First-principles data

Formula & Space group & Functional & Spin polarisation of the current, negative for the minority spin [%] & Lowest plasma frequency of any direction [eV] & Highest plasma frequency of any direction [eV] & Resistivity times mean free path [10⁻¹⁶ Ω m²] & Resistivity times mean free path, along the best axis [10⁻¹⁶ Ω m²] & Resistivity times mean free path, along the worst axis [10⁻¹⁶ Ω m²] \\
\hline
Zr$_{3}$Tl & Pm$\bar{3}$m & r2SCAN & 0.0 & 4.17 & 4.17 & 13.1 & 13.1 & 13.1 \\